1. near-interface N-Si2 dangling bond in the Si$_3$N$_4$/Si(001) system, 0.4 Å into the Si from interface 1, total charge 0, reaction: N• + H2 → N-H + H: RPBE (remark: one path at one site in one model; the released atom ends up bonded, not free; not checked against measurements) reaction energy ΔE$_r$ with non-interacting reactants and non-interacting products 0.97 eV